Simulation summary

Task: estimate the PBEsol result for the (101) surface plane of SrGa<sub>6</sub> (space group P4/nbm) (4.8 Å film).
Answer: density of states within about 0.2 eV of the Fermi energy 0.417 states/eV per atom

Q: What does HSE06 give for TiRuPtAl (space group P4mm)?
A: The density of states within about 0.2 eV of the Fermi energy is 0.282 states/eV per atom and the mean Fermi velocity ⟨v<sub>F</sub>⟩ is 4.737 10⁵ m/s.

Q: What does HISS+SOC give for the (001) surface of Sn3AsTe2 (space group C2/m) (19.7 Å film)?
A: The density of states within about 0.2 eV of the Fermi energy is 0.327 states/eV per atom.

Q: What does HISS give for Zr<sub>2</sub>NbTe<sub>6</sub> (space group C2/m)?
A: The density of states within about 0.2 eV of the Fermi energy is 0.371 states/eV per atom.

Q: What does HSE06 give for the (11-20) surface plane of CaLa<sub>2</sub>Ir (space group R-3m) (6.2 Å film)?
A: The density of states within about 0.2 eV of the Fermi energy is 0.878 states/eV per atom.

Task: estimate the PBEsol result for the (110) surface plane of Rb<sub>2</sub>LaOsO<sub>6</sub> (space group Fm-3m) (9.0 Å film).
Answer: density of states within about 0.2 eV of the Fermi energy 0.406 states/eV per atom

Q: What does r²SCAN give for the (110) surface of Pt4Ni4Ga (space group I4/mmm) (11.1 Å film)?
A: The density of states within about 0.2 eV of the Fermi energy is 0.829 states/eV per atom, the near-E<sub>F</sub> spin polarization is -53.42 % and the highest spin moment of any atom is 0.899 Bohr magnetons.

Task: estimate the HSEsol result for the (100) surface plane of MgCu<sub>5</sub> (space group C2/m) (11.6 Å film).
Answer: density of states within about 0.2 eV of the Fermi energy 0.285 states/eV per atom

Q: What does PBEsol give for the (100) surface plane of Zr<sub>4</sub>CoNi (space group I422) (6.3 Å film)?
A: The density of states within about 0.2 eV of the Fermi energy is 1.249 states/eV per atom.

Q: What does r2SCAN+SOC give for the (010) surface plane of SrZnSn<sub>2</sub> (space group P2<sub>1</sub>/m) (4.5 Å film) (remark: doubtful)?
A: The density of states within about 0.2 eV of the Fermi energy is 0.551 states/eV per atom.

Task: estimate the HSE06 result for the (110) surface plane of ScRh<sub>4</sub> (space group I4/m) (4.3 Å film).
Answer: density of states within about 0.2 eV of the Fermi energy 0.454 states/eV per atom

Task: estimate the WC result for the (001) surface plane of MgIn<sub>8</sub> (space group I4/mmm) (7.3 Å film) (remark: doubtful).
Answer: density of states within about 0.2 eV of the Fermi energy 0.180 states/eV per atom

Q: What does r²SCAN give for the (001) surface plane of Sc<sub>6</sub>Ru<sub>5</sub>Ag (space group Immm) (13.5 Å film)?
A: The density of states within about 0.2 eV of the Fermi energy is 0.644 states/eV per atom.

Q: What does HSEsol give for Ca2MgPt2 (space group Immm)?
A: The density of states within about 0.2 eV of the Fermi energy is 0.332 states/eV per atom.

Task: estimate the HSE12s result for the (100) surface of ZrInTe (space group I4/mmm) (4.0 Å film).
Answer: density of states within about 0.2 eV of the Fermi energy 0.908 states/eV per atom

Q: What does LDA give for the (10-10) surface plane of Hf<sub>5</sub>In (space group P-62m) (18.8 Å film)?
A: The density of states within about 0.2 eV of the Fermi energy is 1.007 states/eV per atom.

Task: estimate the r²SCAN result for the (001) surface plane of Mg<sub>3</sub>ZnIn (space group C2/m) (9.3 Å film).
Answer: density of states within about 0.2 eV of the Fermi energy 0.378 states/eV per atom

Q: What does HSE06 give for the (101) surface plane of V<sub>3</sub>Mo<sub>2</sub>Rh (space group P4/mmm) (11.5 Å film)?
A: The density of states within about 0.2 eV of the Fermi energy is 0.586 states/eV per atom.

Task: estimate the SCAN+rVV10 result for the (10-10) surface plane of CaPd<sub>2</sub>Sn (space group P6<sub>3</sub>/mmc) (11.8 Å film).
Answer: density of states within about 0.2 eV of the Fermi energy 0.536 states/eV per atom

Q: What does PBEsol give for a (001) film of Nb<sub>2</sub>Cu (about 9 Å thick, with Zr for the outermost Nb)?
A: The density of states within about 0.2 eV of the Fermi energy is 1.050 states/eV per atom.

Q: What does r²SCAN give for the (110) surface plane of MgY<sub>2</sub>Sc (space group P4/mmm) (7.4 Å film)?
A: The density of states within about 0.2 eV of the Fermi energy is 1.850 states/eV per atom.

Q: What does r²SCAN give for the (110) surface plane of Pd<sub>2</sub>AgGa (space group P4/mmm) (8.2 Å film) (remark: doubtful)?
A: The density of states within about 0.2 eV of the Fermi energy is 0.294 states/eV per atom.

Task: estimate the r2SCAN+D3(BJ) result for a sheet of NbVS<sub>5</sub> (space group P2<sub>1</sub>/m) (2 layers).
Answer: density of states within about 0.2 eV of the Fermi energy 0.353 states/eV per atom

Q: What does r²SCAN give for the (001) surface plane of Y<sub>6</sub>AuAg<sub>5</sub> (space group P2/m) (15.2 Å film)?
A: The density of states within about 0.2 eV of the Fermi energy is 0.741 states/eV per atom.

Task: estimate the mBEEF result for the (0001) surface plane of Ca<sub>2</sub>Pd<sub>6</sub>Si (space group R-3m) (20.2 Å film).
Answer: density of states within about 0.2 eV of the Fermi energy 0.302 states/eV per atom

Task: estimate the PBEsol result for the (10-10) surface plane of MnCo (space group P-3m1) (4.2 Å film) (remark: doubtful).
Answer: density of states within about 0.2 eV of the Fermi energy 1.431 states/eV per atom, near-E<sub>F</sub> spin polarization -14.30 % and highest spin moment of any atom 2.021 Bohr magnetons

Task: estimate the PBEsol result for the (11-20) surface plane of Ge<sub>4</sub>C (space group R-3m) (3.7 Å film).
Answer: density of states within about 0.2 eV of the Fermi energy 0.520 states/eV per atom

Task: estimate the mBEEF result for the (010) surface plane of TaRh<sub>6</sub>Pt<sub>5</sub> (space group Cmmm) (11.6 Å film).
Answer: density of states within about 0.2 eV of the Fermi energy 1.153 states/eV per atom

Task: estimate the HSE06 result for the (010) surface plane of CaLa<sub>2</sub>Ni<sub>4</sub>Ga<sub>2</sub> (space group C2/m) (4.1 Å film).
Answer: density of states within about 0.2 eV of the Fermi energy 0.493 states/eV per atom

Task: estimate the r²SCAN result for the (11-20) surface plane of LaYGa<sub>2</sub>Al<sub>2</sub> (space group P-3m1) (4.3 Å film).
Answer: density of states within about 0.2 eV of the Fermi energy 0.404 states/eV per atom

Task: estimate the PBEsol result for the (001) surface plane of Sc<sub>5</sub>Sb<sub>4</sub>S (space group I4/mmm) (14.2 Å film).
Answer: density of states within about 0.2 eV of the Fermi energy 0.294 states/eV per atom

Q: What does PBEsol give for the (001) surface plane of HfFeGe (space group I4/mmm) (19.7 Å film)?
A: The density of states within about 0.2 eV of the Fermi energy is 0.619 states/eV per atom, the near-E<sub>F</sub> spin polarization is -22.33 % and the highest spin moment of any atom is 1.630 Bohr magnetons.